Computed values

compound  case  theory  result
surface obtained by adding 1.7 HBr units per nm² to clean Si(100) with p(2×2) dimer buckling  recoil ejection of SiBr from the surface, entire SiBr fragment knocked perpendicularly away from the surface, initially held by 3 Si–Si bonds with its Si atom 2.08 Å lower than the highest atom, lateral cell area 1.18 nm², 0 K  DFT-r2SCAN  average Si–Si bond distance to the substrate before the kick 2.37 Å; intra-group Si-Br bond length in the unkicked structure 2.25 Å; net Bader (AIM) charge on the group in the pre-recoil state -0.16 e
bare CoSi2(111), ending in a Si-Co-Si trilayer  recoil ejection of Si from the surface, kick along the outward normal to the Si atom, which has 3 Si-Si and 3 Si-Co bonds to the surface and is outermost, 1.10 nm² cell at 0 K  DFT-r2SCAN  average Si–Si bond distance to the substrate before the kick 2.60 Å; mean Si–Co anchoring bond length, pre-kick 2.27 Å; initial Bader charge of the Si recoil atom 0.46 e; mean partial charge from Bader analysis on the cobalt attached to it before momentum transfer -1.13 e; mean partial charge from Bader analysis on the silicon attached to it before momentum transfer 0.62 e